Computed values

WC run on Zn2MgBeTe4 (P-42m, tetragonal) (remark: doubtful: it includes the strain energy of another functional's geometry) finished: energy of mixing from BeZn3Te4 and BeMg3Te4 in the P-43m structure = 14.32 meV/atom